DFT results

formula, system, method, remark, result
"HfO2(-111) (monoclinic, hydroxylated, terminal OH 2.3/nm², bridging OH 2.3/nm²)", "reaction Ru(tmm)(CO)3 → RuC7H6O3* (in which the surface's O-H bond parts; Ru(tmm)(CO)3 = tricarbonyl(trimethylenemethane)ruthenium), surface cell area 1.31 nm²", r²SCAN+rVV10, this method missed its lab check on barriers, activation barrier (from the adsorbed state) 0.66 eV; transition-state energy (relative to the separated reactants) -0.29 eV
clean TiN(100), "reaction ZrCp(NMe2)3 → Zr(C5H5)(NMe2)2* + NMe2* (ZrCp(NMe2)3 = (cyclopentadienyl)tris(dimethylamido)zirconium) at a full inhibitor layer of butanethiol (bound by BuSH → C4H9S* + ½ H2; 5.6 per nm²), 1.78 nm² supercell, gas pressure 10 Pa", transition-state theory on optB88-vdW//r²SCAN+rVV10, "not checked against measurements; a surface atom is drawn up, over an unknown barrier; from a constrained structure, not a true saddle; its electronic state is in doubt; the final products' energy is unknown; the inhibitors move aside, over an unknown barrier; the reference layer relaxed to a lower form; with estimated vibrations", "log10 of the net rate per site in s⁻¹, ignoring competing reactions (150 °C) -71.8; log10 of the net rate per site in s⁻¹, ignoring competing reactions (250 °C) -59.4; log10 of the net rate per site in s⁻¹, ignoring competing reactions (350 °C) -51.0"
amorphous SiO2 with 4.1 OH per nm², "HfCl4 adsorbed on a full inhibitor layer of bis(dimethylamino)dimethylsilane (bound by SiMe2(NMe2)2 + H* → SiC4H12N* + C2H7N; 2.1 per nm²), 1.45 nm² cell", transition-state theory on r²SCAN+rVV10, not checked against measurements; one patch of a glass that a learned potential made; the slab has a lower form; with estimated vibrations, log10 of the prefactor of molecular desorption in s⁻¹ (250 °C) 17.4